{"compound": "single rhenium adatom on the clean (001) face of tetragonal W₂N isostructural with β-Mo₂N", "method": "rev-vdW-DF2", "remark": "the adatom is metastable, as it's lower once it enters or rearranges the surface; functionals disagree on its spin; the surface is metastable, as it has a lower form", "nearest-neighbour distance to W at the preferred adsorption site [Å]": 2.52, "Δz from the clean surface's topmost atom, at the most stable binding site [Å]": 1.38, "Bader charge at the preferred adsorption site [e]": -0.47, "adatom local spin magnetic moment, magnitude, by Hirshfeld analysis at the energetically most favorable site [μ_B]": 0.00}
{"compound": "a single Fe adatom on W(211)", "method": "DFT (PBEsol)", "closest W separation at the diffusion saddle point (lowest-barrier hop) [Å]": 2.37, "adatom z coordinate at the saddle point of the easiest hop, with the clean surface's topmost atom at z = 0 [Å]": 1.14, "net Bader charge at the saddle point of the lowest-energy hopping path [e]": -0.05, "absolute Hirshfeld spin moment of the adatom at the saddle point of the easiest hop [μ_B]": 2.61}